First-principles data

compound, system, method, remark, Gibbs energy rise at 25 °C (between the two points that set ωB97M-V's barrier) [kJ/mol]
aqueous oxidation of the Si-B bond of SiH2(OH)-BH3⁻ (a cluster model of boron-doped silicon) by ClO⁻, "oxidation by a one-step mechanism, 1 mol dm⁻³ etchant, 3 explicit water molecules added", B3LYP-D4/C-PCM, "this method missed its lab check; continuum solvation is poor at so high a charge; only the oxidant's O transfer was searched, and its Cl transfer may be much faster", 76.6
Ge-Se bond breaking by H2O in the water-solvated GeH2(OH)-SeGeH3 cluster model of GeSe, "direct pathway with no adduct intermediate, in pure water, 3 extra water molecules treated explicitly", B3LYP-D4/C-PCM, this method missed its lab check, 81.9
"the aqueous cleavage of the Si-C bond of SiF3-C6H5 (a cluster model of a low-k film, as made or after a plasma) by OH⁻", "3 further explicit waters, etchant at 1 mol/L, associative path", B3LYP-D4/C-PCM, this method missed its lab check, 142.7